Calculated properties

When triclinic As2CuFe2H2O10 (space group P-1) is calculated with r2SCAN+U, the mean atomic volume is 11 Å^3/atom.